Computed values

PBEsol ΔSCF on r2SCAN+rVV10 geometries run on clean Si-Co-Si trilayer-terminated CoSi2(111), surface Si atom (bonded to 3 Co and Si, and to C of the adsorbate; level with the adsorbate-free surface's top heavy atom) beside intact adsorbed HCHO, coverage = 0.91/nm2 (remark: its lab check passed, but had no case like this) finished: BE(Si 2p3/2) relative to the Fermi edge with single-line experimental calibration = 99.19 eV, Si 2p3/2 BE shift from the substrate signal = -0.38 eV
r2SCAN+rVV10 run on Ti-substituted Pca2₁ HfO2, 3.12% of cation sites, fully relaxed Hf31TiO64 supercell, one special quasi-random structure (remark: not checked against measurements) finished: lattice parameter a = 5.226 Å, lattice constant b = 5.008 Å, c = 5.036 Å